Simulation summary

HSE06 ΔSCF on r2SCAN+rVV10 geometries run on hydroxylated monoclinic ZrO2(-111), with 4.5 bridging OH per nm², surface Zr atom (bonded to 6 O, and to Cl of the adsorbate; 1.6 Å below the adsorbate-free surface's top heavy atom; one of 2 alike) beside intact adsorbed Cl2, coverage 0.75 per nm² (remark: its lab check passed, but had no case like this; its calibration, in a metal, may not carry over; at best metastable, as a reacted form is lower; a bond of the surface opens; less sure for a transition metal in a compound) finished: Zr 3d5/2 core-level binding energy (CLBE, from the surface's pre-adsorption vacuum level, aligned to one measured peak) = 185.88 eV